non-crystalline InGaZnO4 with 6.9 surface OH groups per square nanometer, bis(ethylcyclopentadienyl)ruthenium adsorbed on a full inhibitor layer of aniline (bound by aniline + OH* → C6H6N* + H2O; 4.3 per nm²), less one molecule per cell,, 1.16 nm² supercell
functional: r²SCAN+rVV10
remark: not checked against measurements; crowded by its periodic images; one patch of a glass that a learned potential made; the slab has a lower form
molecular adsorption energy (negative if bound): -0.87 eV

bare TiN(100), trihydrido(trimethylamine)aluminium adsorbed on a full inhibitor layer of butanethiol (bound by BuSH → C4H9S* + ½ H2; 5.6 per nm²), less one molecule per cell,, 1.78 nm² cell
functional: optB88-vdW//r²SCAN+rVV10
remark: not checked against measurements; its electronic state is in doubt; the adsorbed precursor has a lower state, perhaps behind a barrier; the reference layer relaxed to a lower form
molecular adsorption energy (negative if bound): -0.51 eV

amorphous SiO2 with 4.1 OH per nm², bis(N,N'-diisopropylacetamidinato)cobalt adsorbed on a full inhibitor layer of (dimethylamino)trimethylsilane (bound by SiMe3(NMe2) + H* → SiC3H9* + C2H7N; 2.8 per nm²), 1.45 nm² cell
functional: optB88-vdW//r²SCAN+rVV10
remark: not checked against measurements; one patch of a glass that a learned potential made; the slab has a lower form
molecular adsorption energy (negative if bound): -1.17 eV

SiC (4H polytype, (0001) surface, one OH bound to each top Si), (cyclopentadienyl)tris(dimethylamido)hafnium adsorbed, 0.98 nm² supercell
functional: optB88-vdW//r²SCAN+rVV10
remark: not checked against measurements; on the hexagonally stacked one of this polytype's two terraces
molecular adsorption energy (negative if bound): -0.98 eV